Calculated properties

crystal, symmetry, theory, average partial charge on yttrium by Bader partitioning [e], average partial charge on gold by Bader partitioning [e], average partial charge on tellurium by Bader partitioning [e]
YAuTe2, #46, r2SCAN+rVV10, 1.82, -0.44, -0.69